Crystal & Space group & System & Functional & Remark & Result \\
\hline
Mn$_4$Pd$_8$MgInBi$_2$ & C2/m & - & DFT (r2SCAN) & - & magnetization M 1.14 μ_B/atom \\
V$_2$CO & P6$_3$/mmc & applied [0001]–[1$\bar{1}$00] shear of +2.4% & HISS & - & DOS near E$_F$ (about ±0.2 eV) 0.286 states/eV per atom; strain energy 1.436 meV per atom; tangential stress 2.132 GPa \\
Ag$_2$ZnI$_4$ (silver tetraiodozincate) & Aem2 & - & PET-MAD-S 1.6 (machine-learned potential) & - & lowest zone-center optical phonon frequency (negative if imaginary) 17.33 cm-1 \\
Nb$_3$VO$_{10}$ & P1 & (001) in-plane biaxial strain of +1.6%, no out-of-plane cell relaxation & DFT (r2SCAN) & - & strain energy 4.424 meV per atom; average in-plane normal stress (+ tensile, − compressive) 4.188 GPa \\
La$_3$Co$_2$Zn$_2$ & C2/m & - & PET-OMat-S (machine-learned potential) & - & atomic volume 23.4 Å^3/atom \\
V$_3$Co$_7$ & C2/m & -1% (100) biaxial strain & PET-OMAD-S (machine-learned potential) & - & atomic volume 10.5 Å^3/atom \\
Cs3SO4H & P-43m & - & SevenNet-l3i5 (machine-learned potential) & - & lowest zone-center optical phonon frequency (negative if imaginary) 26.84 cm-1 \\
TaPd7 & Fm-3m & - & PET-MAD-S 1.6 (machine-learned potential) & - & bulk modulus 183 GPa \\
MnBeSe$_2$ & P$\bar{4}$m2 & parallel spin alignment & PBEsol+U & - & magnetization M 1.25 μ_B/atom \\
LaCoIn$_5$ & P4/mmm & applied [100]–[001] shear of +1.5% & TM & - & DOS near E$_F$ (about ±0.2 eV) 0.396 states/eV per atom \\
Rh2Zn3Pt3 & C222 & - & DFT (PBEsol) & without LO-TO splitting & ω$_{max}$(Γ) 223 cm-1 \\
Zr$_3$W$_2$ & I4/mmm & uniaxial strain ε = -0.8% along [001] & OFR2 & - & calculated E$_g$ 0.00 eV \\